Computed values

Within r2SCAN, ordered ScSb0.75P0.25 in Cmmm is found to have a worst-axis ρ0λ of 58.8 ×10⁻¹⁶ Ω m².